RuGdGe2 in #11 | MACE-MPA-0 (machine-learned potential) | lowest zone-centre optic mode frequency (negative when imaginary): 53.94 1/cm
SrGeCl6 in #225 | rev-vdW-DF2 | lowest zone-centre optic mode frequency (negative when imaginary): -57.74 1/cm
Pd3NiCo2 in #156 | EAM (force field) | lowest zone-centre optic mode frequency (negative when imaginary): 48.49 1/cm
TiSi in #65, +0.5% uniaxial strain along [001] | DFT (r2SCAN) | lowest zone-centre optic mode frequency (negative when imaginary): 147.0 1/cm
Ge4SnSTe4 in R-3m | PET-OMAD-S (machine-learned potential) | lowest zone-centre optic mode frequency (negative when imaginary): -83.28 1/cm
SnAgZr in #139 | MACE-MPA-0 (machine-learned potential) | lowest zone-centre optic mode frequency (negative when imaginary): 66.38 1/cm
Mg3Hg3Se5Te in P3m1 | SG4 | lowest zone-centre optic mode frequency (negative when imaginary): 14.58 1/cm
AuPbBi in Fddd | MACE-MPA-0 (machine-learned potential) | lowest zone-centre optic mode frequency (negative when imaginary): 20.08 1/cm
Hf3S5Te in #157 | PET-MAD-S 1.6+D3(BJ) (machine-learned potential) | lowest zone-centre optic mode frequency (negative when imaginary): 62.14 1/cm
Sr3Bi2Se4Te2 in R-3m | HSE06+D3(BJ) | lowest zone-centre optic mode frequency (negative when imaginary): 26.35 1/cm
Cu5Rh in #10 | DFT (PBEsol) | lowest zone-centre optic mode frequency (negative when imaginary): 86.31 1/cm
AlZnCuSe3 in #8 | MACE-MPA-0 (machine-learned potential) | lowest zone-centre optic mode frequency (negative when imaginary): 39.27 1/cm